DFT results

[r²SCAN] β-iron tetraphosphide: VB1–VB2 splitting = 0.21 eV
[r²SCAN] Ag5MgCa2 in I4/mmm, #139: mean atomic volume = 21.2 Å^3/atom
[r²SCAN] Ga7Ni2Y2Ge in I4mm, #107: CIE L* = 82, CIELAB a* = -2, yellowness (b*) = 3, chroma (C*ab) = 3
[r²SCAN] AgPd2Ca in P4/mmm, #123: computed E_gap = 0.00 eV
[r²SCAN] ZnPt2 in C2/m, #12: mean Pt Bader volume = 16.9 Å^3, mean Zn Bader volume = 10.1 Å^3
[r²SCAN+U] Ni4MgCu3O12 in Im-3, #204: wavelength of the reflectance dip = 520 nm, R at the reflectance dip = 26 %
[r²SCAN] Sr2MgZn2Sn2P4O16 in P1, #1: mean Sr Bader volume = 17.7 Å^3, mean Mg Bader volume = 5.2 Å^3, mean Zn Bader volume = 16.1 Å^3, mean Sn Bader volume = 22.3 Å^3, mean P Bader volume = 2.8 Å^3, mean O Bader volume = 16.3 Å^3
[r²SCAN+rVV10] Co(NH3)6(SeCN)Cl2 in C2/m, #12: Co 3d orbital occupancy per atom = 7.4, centroid of the occupied Co 3d PDOS (E_VBM = 0) = -1.27 eV, C 2p orbital occupancy per atom = 2.2, centroid of the occupied C 2p PDOS (E_VBM = 0) = -3.50 eV, N 2p orbital occupancy per atom = 4.2, centroid of the occupied N 2p PDOS (E_VBM = 0) = -5.74 eV
[r²SCAN+rVV10] Pt2BaSb2 in C2/m, #12: interband ε2 averaged over 800–2500 nm = 22
[r²SCAN] Sr2Ag4InSn3 in P-4m2: real part of the dielectric function at 633 nm = -7.7, imaginary dielectric function ε2(633 nm) = 8.2
[r²SCAN] In5Rh in I4/mcm, #140: Im ε_inter at ħω = 0.5 eV = 86, Im ε_inter at ħω = 0.75 eV = 39, Im ε_inter at ħω = 1 eV = 34, Im ε_inter at ħω = 1.25 eV = 28, Im ε_inter at ħω = 1.5 eV = 31, Im ε_inter at ħω = 2 eV = 36
[r²SCAN] Ca2FeIr3Ga4 in P-4m2: mean net atomic charge of Ca from Bader analysis = 1.42 e, mean net atomic charge of Fe from Bader analysis = 0.28 e, mean net atomic charge of Ir from Bader analysis = -1.44 e, mean net atomic charge of Ga from Bader analysis = 0.30 e
[r²SCAN] Co2YSiC in Cmcm, #63: EFG tensor eigenvalue Vzz for Si = 2.29 ×10²¹ V/m², Si quadrupolar asymmetry parameter ηQ = 0.15, EFG tensor eigenvalue Vzz for C = -2.94 ×10²¹ V/m², C quadrupolar asymmetry parameter ηQ = 0.50
[r²SCAN+rVV10] TbHICl in R3m (remark: 4f levels left out): energy above the convex hull = 15 meV/atom, crystallographic density Dx = 5.80 g cm⁻³, spin-orbit-corrected formation energy per atom = -1.746 eV atom⁻¹
[r²SCAN] BiPdCa in Pnma, #62: mean net atomic charge of Ca from Bader analysis = 1.40 e, mean net atomic charge of Pd from Bader analysis = -0.87 e, mean net atomic charge of Bi from Bader analysis = -0.53 e
[r²SCAN] Hf5CuSn3 in P63/mcm: density of electronic states at εF = 0.76 per eV per atom